With optB88-vdW, we obtain for indium phosphide (InP) in P6$_{3}$/mmc, hexagonal (at 2 GPa) a mean density of states in a window of roughly ±0.2 eV centred on E$_{F}$ of 0.391 states/eV per atom and a mean Fermi velocity ⟨v$_{F}$⟩ of 6.256 10⁵ m/s.

Calculations on Li$_{2}$ClBr in R-3m, rhombohedral with PBEsol yield a computed band gap of 5.04 eV.

Calculations on Mn2CoGa in P4mm with PBEsol (remark: doubtful) yield a mean density of states in a window of roughly ±0.2 eV centred on E$_{F}$ of 0.461 states/eV per atom, a mean Fermi velocity ⟨v$_{F}$⟩ of 1.920 10⁵ m/s, a spin polarization around the Fermi energy of 73.11 %, a G$_{VRH}$ of 99.57 GPa, an aggregate Young's modulus Y (VRH) of 253.4 GPa and a single-crystal elastic constant C11 of 255.2 GPa.

Calculations on Rb$_{2}$HfF$_{4}$Cl$_{2}$ in C2/m, monoclinic with TM yield a volume per atom of 20.9 Å³ per atom.

With AM05, we obtain for rock-salt TiC in Fm-3m (-0.75% uniaxial strain along [001]) a mean density of states in a window of roughly ±0.2 eV centred on E$_{F}$ of 0.149 states/eV per atom, an unscreened plasma energy averaged over polarisation directions of 3.596 eV, an in-plane Drude plasma frequency of 3.606 eV, a c-axis unscreened plasma energy of 3.576 eV, a product of resistivity and electron mean free path, averaged over directions of 23.43 10⁻¹⁶ Ω m² and an in-plane ρ$_{0}$ × λ (⊥ c) of 23.02 10⁻¹⁶ Ω m².

With PBEsol, we obtain for MgGa2S3Se in P1 a hole effective mass m$_{h}$* harmonically averaged over directions of 0.581 m₀.

With HSE06, we obtain for La$_{5}$ScIn$_{2}$N$_{2}$ in I4/mmm, tetragonal a computed band gap of 0.00 eV.

Calculations on VGeSb in I4mm (on the lattice of VGeAs) with PET-OMAD-S (machine-learned potential) (remark: without LO-TO splitting) yield a top zone-centre optical mode of 304 cm⁻¹.

With HSE06, we obtain for BaCu2Sb2 in P4/nmm (remark: without LO-TO splitting) a top zone-centre optical mode of 167 cm⁻¹.

Calculations on SrAg$_{2}$SiS$_{3}$Se in P1, triclinic with optPBE-vdW yield a volume per atom of 23.4 Å³ per atom.

Calculations on CsNaNb$_{2}$O$_{6}$ in Pm, monoclinic with PBEsol (remark: doubtful: it relaxed to a cell whose proportions differ from the given one's by over 8%) yield a polycrystalline transverse sound velocity of 2.387 km s⁻¹ and a Debye temperature derived from elastic moduli of 320.7 K.

Calculations on LaSc$_{3}$O$_{6}$ in R-3, rhombohedral with PBEsol yield a minimum optical phonon frequency ω$_{min}$ at the Γ point (imaginary modes negative) of 77.79 cm⁻¹, a direction-averaged optical dielectric constant of 4.503, an orientation-averaged phonon thermal conductivity at 300 K of 4.461 W m-1 K-1, a phonon thermal conductivity κ$_{ph}$ in the plane normal to c at 300 K of 4.976 W m-1 K-1, a mean κ$_{lat}$ of the monoisotopic crystal at T = 300 K of 4.461 W m-1 K-1 and a zero-frequency electronic refractive index (directional average) of 2.122.